First-principles data

reaction Rh(Cp)* + O* → Rh(cyclo[CCHCHCHCH])* + OH* on Rh(211)
functional: optB88-vdW//rev-vdW-DF2
remark: this method puts whole depositions too far uphill
reaction energy with each species adsorbed separately: 0.11 eV

the reaction cyclo[C(CHC)CHCHCHCH]* → cyclo[C(CHC)CCHCHCH]* + H* on Ru(0001)
functional: r2SCAN+rVV10//rev-vdW-DF2
remark: not checked against measurements
reaction energy with each species adsorbed separately: 0.58 eV